According to HSE06, N-on-O substitution near the SiO2/polar GaN interfaces (0.7 Å into the amorphous SiO2 from interface 1, the Ga face, (0001), of GaN against SiO2, at a site bonded to 2 Ga + 1 Si) (remark: one site in one model; this method missed its lab check) has an E_t − E_v (0/-1), a-SiO2 of 2.98 eV and a conduction band minimum of amorphous SiO2 minus the (0/-1) charge transition level of 4.49 eV.
At the HSE06 level, a missing Si atom near the interface of SiO2 with Si(001) (model 3) (7.6 Å into the Si from interface 1, at a site bonded to 4 Si) (remark: one site in one model; this method missed its lab check) shows an E_t − E_v (0/-1), a-SiO2 of 4.08 eV, a conduction band minimum of amorphous SiO2 minus the (0/-1) charge transition level of 3.40 eV, an E_t − E_v (-1/-2), Si of 0.95 eV, a thermodynamic transition level (-1/-2), energy below the conduction band minimum of Si of 0.18 eV, an E_t − E_v (-1/-2), a-SiO2 of 4.36 eV and a conduction band minimum of amorphous SiO2 minus the (-1/-2) charge transition level of 3.11 eV.